According to DFT (r2SCAN), Ga substituting for Al (13-fold site) in Ti2RuNi2Al5 [P4/mmm] (1 in 20) has a unit-cell edge length a of 2.904 Å, a length of lattice vector c of 16.44 Å, a doped-site bond distance d_avg, averaged over the 13 nearest neighbours of 2.735 Å and an atomic volume change ΔΩ/Ω0 of -0.082 %.
At the DFT (PBEsol) level, a (110)-oriented film of Al1 Mn1 Pt2 (about 12 Å thick) (remark: not the ground state) shows a unit-cell edge length a of 4.025 Å, a unit-cell edge length b of 7.044 Å, an average nearest-neighbor distance of 2.599 Å and a thickness between the outermost atoms of 10.59 Å.
At the DFT (r2SCAN) level, Al2 In3 Ti3 [P6̄2m] shows a unit-cell edge length a of 7.434 Å, a length of lattice vector c of 3.088 Å, a ρ of 6.090 g/cm^3, an average nearest-neighbor distance of 2.794 Å and a closest atom–atom distance of 2.746 Å.
According to DFT (r2SCAN), Au1 Sb1 Sn1 [P2₁3] has a unit-cell edge length a of 6.687 Å, a ρ of 9.716 g/cm^3, an average nearest-neighbor distance of 2.774 Å and a closest atom–atom distance of 2.773 Å.
According to DFT (r2SCAN), a substitutional sulfur impurity at the oxygen site (SO) (site 2 of 3) in O4 Sn1 Sr2 [P4₂/ncm] (1 in 16) has a unit-cell edge length a of 5.989 Å, a length of lattice vector c of 12.29 Å, a doped-site bond distance d_avg, averaged over the 2 nearest neighbours of 2.399 Å and an atomic volume change ΔΩ/Ω0 of 5.736 %.
At the DFT (r2SCAN) level, a substitutional silver impurity at the magnesium site (AgMg) in As1 Mg1 Pt5 [P4/mmm] (1 in 4) shows a unit-cell edge length a of 3.949 Å, a length of lattice vector c of 7.176 Å, a doped-site bond distance d_avg, averaged over the 12 nearest neighbours of 2.823 Å and an atomic volume change ΔΩ/Ω0 of 0.648 %.
According to DFT (PBEsol), N1 Zr1 [I4/mmm] (under +1.6% of biaxial strain in the (001) plane) has a unit-cell edge length a of 3.272 Å and a length of lattice vector c of 4.526 Å.
At the DFT (r2SCAN) level, ordered Ta₀.₁₂₅Nb₀.₈₇₅ [I4/mmm] shows a unit-cell edge length a of 4.667 Å and a length of lattice vector c of 13.24 Å.